Computed values

compound & space group & case & functional & remark & result \\
\hline
Be$_4$RbAs$_3$ & P4/mmm, tetragonal & $\mathrm{Be_{i}}^{0}$ defect, periodic cell with 64 atoms & hybrid DFT (HSE06) & - & calculated width of the largest electronic gap close to E$_F$ 1.066 eV; calculated electronic gap between occupied and empty levels 0.000 eV \\
ordered PbS$_{0.25}$Te$_{0.125}$Se$_{0.625}$ & I4/mmm, tetragonal & - & hybrid DFT (HSE06) & - & V/N 29.4 Å³/atom \\
dicalcium nitride hydride & R$\bar{3}$m, rhombohedral & $\mathrm{Vac_{Ca}}^{0}$ defect, periodic cell with 28 atoms & DFT-LDA & - & M$_{tot}$ per cell 2 μB; largest local magnetic moment (spin contribution) 0.338 μB \\
W$_2$TaTi$_2$N$_5$ & P3m1, trigonal & $\mathrm{Vac_{Ta}}^{0}$ defect, 40-atom host supercell, chemical potentials taken from the elemental phases & r2SCAN+SOC & doubtful: it includes the strain energy of another functional's geometry & formation energy 2.34 eV \\